Calculated properties

alpha-quartz SiO2 [P3_221], fluorine-hydrogen pair (F_i–H_i), charge -1, spin 1/2, about C1 symmetry, nucleus: O with 2 Si at 1.57 to 1.68 Å, 2.43 Å from the atom with the most spin
functional: HSE
remark: this charge is never the stable one
¹⁷O A-tensor eigenvalue of smallest magnitude: 1.06 MHz
¹⁷O HFC principal value A_ii (second largest in magnitude): 1.14 MHz
largest-magnitude principal value of the ¹⁷O hyperfine tensor: -22.9 MHz
A_iso^core(¹⁷O): 6.35 MHz